Calculated properties

r²SCAN gives a nearest-neighbor H_i–N_O pair in HfO2 (space group Pca21) (charge 0, at a 3-fold site of O, C1 symmetry, local vibrational mode: the 3rd highest of 3, a bend or wag of H across its bond to N) (remark: may lie within the host's longitudinal optical band) a harmonic ¹⁴N → ¹⁵N isotope shift for the defect N atom of -2.0 cm^-1.
B2GP-PLYP-D3(BJ)//ωB97X-D3(BJ) gives the gas-phase dissociative electron attachment e⁻ + NbO(NH2)3 → NbO(NH2)2⁻ + NH2 (remark: not checked against measurements; a structure keeps a stray imaginary mode) a thermochemical reaction threshold ΔE(0 K) of 3.41 eV.
r²SCAN+rVV10 gives an unsupported (-101) nanosheet comprising 10 cationic layers of m-ZrO2 (P21/c) (bare) (remark: not checked against measurements) a surface energy (mean of both faces) of 1.7 J/m², a total energy relative to the bulk m-phase (P21/c) of 364.9 meV per cation and an absolute vacuum-level difference between the two surfaces of 0.00 eV.
r²SCAN predicts that interstitial H (H_i) diffusion in Ru (space group P63/mmc) (remark: this method missed its lab check on activation energies) has an activation energy for migration along [001] neglecting zero-point energy of 0.50 eV and a migration energy E_m along [001] including zero-point energy of 0.55 eV.
LAK on r²SCAN geometries predicts that an O atom (bonded to 3 Ga; 2.77 Å from the defect) at interstitial H (charge -1; as a hydroxyl; nearest metals Ga at 2.4 Å, Ga at 2.6 Å, Ga at 2.6 Å, Ga at 2.8 Å and Zn at 2.8 Å) in amorphous GaZnO_x (Ga/Zn = 5/1) (remark: such values missed their lab check; a learned potential made the glass; it may ionize in a larger cell; metals trap two of the electrons, and in HSE06 such forms are almost never as stable as charge +1; includes a lasting rearrangement of the glass; the sign means little, as η is near 1) has a NQCC C_Q for ¹⁷O of 3.55 MHz.
HISS gives Rh_Ga in InGaZnO4 (space group P2/m) (with its cations ordered, net spin 1 μB at charge +1 and 2 μB at charge 0) (remark: this method missed its lab check) an E(+/0) - E_VBM of 1.73 eV and a donor ionization energy (+/0) of 2.31 eV.
PBEsol ΔSCF on r²SCAN geometries predicts that a nearest-neighbor Ge_Si–As_Si pair in alpha-quartz SiO2 (charge +1, atom: As with 4 O at 1.68 Å, part of the defect) (remark: such values missed their lab check) has a ΔE_B(As 3d) relative to As_Si (q = +1) of -0.13 eV.
LAK on r²SCAN geometries predicts that an In atom (bonded to 5 O; 3.95 Å from the defect) at interstitial H (charge -1; as a hydroxyl; nearest metals Zn at 2.4 Å, Zn at 2.4 Å, Zn at 2.6 Å, In at 2.9 Å and In at 3.0 Å) in amorphous In-Ga-Zn oxide (In:Ga:Zn = 2:1:2) (remark: such values missed their lab check, which had only other elements; a learned potential made the glass; it may ionize in a larger cell; metals trap two of the electrons, and in HSE06 such forms are almost never as stable as charge +1; includes a lasting rearrangement of the glass) has a QCC C_Q for In-115 of -272 MHz.
r²SCAN+rVV10 predicts that SiH2(NMe2)2 adsorbed on bare Cu(111) (coverage 1.14 per nm², intact) (remark: this method missed its lab check) has an adsorption energy (negative if bound) of -1.53 eV.
PBE0-D3(BJ)//ωB97X-D3(BJ) predicts that the CF3CHF⁻ + F dissociation channel of electron attachment to an isolated C2HF5 molecule (parent molecule: pentafluoroethane) (remark: not checked against measurements) has a thermochemical reaction threshold ΔE(0 K) of 3.60 eV.
scalar-relativistic r²SCAN gives the Kr + Te system (two neutral atoms in free space) (lowest electronic state found, relative to the separate atoms) (remark: not checked against measurements) a pair potential V(r) at r = 3.5 Å of 0.028 eV and a pair potential V(r) at r = 3.75 Å of -0.003 eV.
HSE06 predicts that oxygen vacancy near the a-Al2O3/a-InGa3Zn2O8 interface (3.2 Å into the amorphous Al2O3 from interface 1, at a site bonded to 4 Al) (remark: one site in one model; shallow levels aren't counted; a lower structure may be missing) has a stable charge state across the a-InGa3Zn2O8 band gap of 2 e.